Calculated properties

Within ωB97M-V//ωB97X-D3(BJ), the gas-phase DEA reaction SiH₂(OH) + e⁻ → SiH(OH)⁻ + H (remark: not checked against measurements) is found to have a thermochemical threshold energy at 0 K of 2.00 eV.
the gas-phase dissociative ionization e⁻ + ZrF4(thf) → ZrF3(thf)⁺ + F + 2 e⁻ (thf: tetrahydrofuran) was studied in r²SCAN-D4//ωB97X-D3(BJ) (remark: not checked against measurements), where its thermochemical threshold energy at 0 K equals 12.23 eV.
the formation of [SiH₃]⁻ and rearranged [Ti(SiH₃)₃]⁺ from Ti(SiH₃)₄(g) by an electron-impact ion-pair process was studied in CCSD(T)//ωB97X-D3(BJ) (remark: not checked against measurements), where its thermochemical threshold energy at 0 K equals 6.20 eV.
the gas-phase dissociative electron attachment e⁻ + Sn(NMe2)3 → Sn(NMe2)2⁻ + NMe2 was studied in ωB97M-V//ωB97X-D3(BJ) (remark: not checked against measurements), where its thermochemical threshold energy at 0 K equals 0.32 eV.
the polar dissociation of an isolated InF₂Cl molecule to InFCl⁺ and F⁻ by electron impact was studied in ωB97M-V//ωB97X-D3(BJ) (remark: not checked against measurements), where its thermochemical threshold energy at 0 K equals 9.59 eV.
Within PBE0-D3(BJ)//ωB97X-D3(BJ), the gas-phase dissociative ionization e⁻ + Me2NNH2 → CH3NNH2⁺ + CH3 + 2 e⁻ (parent molecule: 1,1-dimethylhydrazine) is found to have a thermochemical threshold energy at 0 K of 9.64 eV.
the gas-phase dissociative ionization e⁻ + SiMe3(SMe) → SiMe3 + SMe⁺ + 2 e⁻ was studied in CCSD(T)//ωB97X-D3(BJ) (remark: not checked against measurements), where its thermochemical threshold energy at 0 K equals 13.09 eV.
Within ωB97M-V//ωB97X-D3(BJ), the process PdOCl(g) + e⁻ → PdO(g) + Cl⁺(g) + 2e⁻ (remark: not checked against measurements) is found to have a thermochemical threshold energy at 0 K of 15.84 eV.
the gas-phase dissociative ionization e⁻ + Rh(cod) → Rh⁺ + cod + 2 e⁻ (cod: 1,5-cyclooctadiene) was studied in PBE0-D3(BJ)//ωB97X-D3(BJ) (remark: not checked against measurements; an atom's spin-orbit lowering may be too small), where its thermochemical threshold energy at 0 K equals 10.35 eV.
the gas-phase dissociative electron attachment e⁻ + BCl2(NEtMe) → BCl2 + NEtMe⁻ was studied in ωB97M-V//ωB97X-D3(BJ) (remark: not checked against measurements), where its thermochemical threshold energy at 0 K equals 4.83 eV.
the gas-phase dissociative electron attachment e⁻ + CH2SH → CH2 + SH⁻ (parent molecule: sulfanylmethyl radical) was studied in PBE0-D3(BJ)//ωB97X-D3(BJ) (remark: not checked against measurements), where its thermochemical threshold energy at 0 K equals 1.68 eV.
Within PBE0-D3(BJ)//ωB97X-D3(BJ), the gas-phase dissociative ionization e⁻ + MoCp2F → MoCp2⁺ + F + 2 e⁻ (remark: not checked against measurements) is found to have a thermochemical threshold energy at 0 K of 10.15 eV.
the NCl⁺ + Br + 2e⁻ channel in electron ionization of gaseous NClBr was studied in B2GP-PLYP-D3(BJ)//ωB97X-D3(BJ) (remark: not checked against measurements), where its thermochemical threshold energy at 0 K equals 12.22 eV.
Within r²SCAN-D4//ωB97X-D3(BJ), the gas-phase dissociative electron attachment e⁻ + AlMe(nPr) → AlMe + nPr⁻ (remark: not checked against measurements) is found to have a thermochemical threshold energy at 0 K of 1.96 eV.
the process TaH₄(g) + e⁻ → TaH₃(g) + H⁺(g) + 2e⁻ was studied in CCSD(T)//ωB97X-D3(BJ) (remark: not checked against measurements), where its thermochemical threshold energy at 0 K equals 16.61 eV.
Within r²SCAN-D4//ωB97X-D3(BJ), the gas-phase dissociative electron attachment e⁻ + AlMe2(PH3) → AlMe2⁻ + PH3 (remark: not checked against measurements) is found to have a thermochemical threshold energy at 0 K of -0.20 eV.